DFT results

Formula	Case	Functional	Remark	Result
SiH2I2 adsorbate on RuSi(110) in the CsCl structure, terminated by both Ru and Si, carrying 12.3 preadsorbed F per nm²	slab cell with a surface area of 0.97 nm²	optB88-vdW//rev-vdW-DF2	the same calculation in rev-vdW-DF2 missed its lab check on clean surfaces; the surface itself rearranges; the layer rearranges into a lower form than its reference; an adsorbed state may be short-lived; it may split as it lands; the layer has a lower arrangement that the search missed; may include a further rebuilding of the surface	adsorption energy ΔE_ads (exothermic negative) -0.80 eV
IrF6 on O-precovered Ir(211) (7.3 O/nm²)	slab cell with a surface area of 1.09 nm²	r2SCAN+rVV10//rev-vdW-DF2	the same calculation in rev-vdW-DF2 missed its lab check on clean surfaces; the layer rearranges into a higher form than its reference, and a lower one may exist	adsorption energy ΔE_ads (exothermic negative) -2.32 eV
Rh(hfac)(CO)2 adsorbed on Rh(211) precovered with 4.5 Si per nm²	1.78 nm² cell, hfac: hexafluoroacetylacetonate	optB88-vdW//rev-vdW-DF2	the same calculation in rev-vdW-DF2 missed its lab check on clean surfaces	adsorption energy ΔE_ads (exothermic negative) -3.33 eV
adsorbed CH3CH(CH3)NCHCH3 on Al-terminated Ni2Al3(10-11)	-	RPBE//rev-vdW-DF2	the same calculation in rev-vdW-DF2 missed its lab check	adsorption energy ΔE_ads (exothermic negative) -1.06 eV; energy of formation from CH4(g), NH3(g) and H2(g) 4.18 eV
Si2Cl6 adsorbate on a bare m-HfO2(001) slab	molecularly adsorbed at 0.95 per nm²	r2SCAN+rVV10	not checked against measurements; the surface is metastable, as it has a lower form; at best metastable, as a reacted form is lower in r2SCAN+rVV10	adsorbate binding energy E_b (more negative = stronger binding) -3.06 eV
(CH3)3CN-precovered Mo(110) (2.9 (CH3)3CN per nm²) with adsorbed Al(CH3)3	slab cell with a surface area of 1.75 nm²	RPBE//rev-vdW-DF2	the same calculation in rev-vdW-DF2 missed its lab check on clean surfaces; an adsorbed state may be short-lived	adsorption energy ΔE_ads (exothermic negative) 1.73 eV
Cu(hfac)(cod) adsorbed on Al/Cu-terminated η2-CuAl(001) (axes b < c < a)	cod: 1,5-cyclooctadiene, hfac: hexafluoroacetylacetonate	r2SCAN+rVV10//rev-vdW-DF2	the same calculation in rev-vdW-DF2 missed its lab check; an adsorbed state has a lower form, perhaps behind a barrier; some starts fell apart, so it may be short-lived	adsorption energy ΔE_ads (exothermic negative) -3.56 eV; formation energy relative to Cu(s), CH4(g), H2O(g), HF(g) and H2(g) 16.17 eV
NO adsorbed on Si(110), with one H on each top Si atom	coverage 0.80 per nm², intact	r2SCAN+rVV10	not checked against measurements; at best metastable, as a reacted form is lower in r2SCAN+rVV10	adsorbate binding energy E_b (more negative = stronger binding) -0.12 eV